Calculations on an N atom (in C4H12N2Si; bonded to 2 C and Si) of reacted SiH2(NMe2)2 (split into C4H13N2Si (on Ru) and H (on Ru)) on bare (0001)-oriented ruthenium surface (surface coverage 0.99 nm⁻²) with r²SCAN ΔSCF on r²SCAN+rVV10 geometries (remark: its lab check passed, but had no case like this; other products may be lower) yield a N 1s BE (vs. EF, one-point calibration to experiment) of 398.18 eV.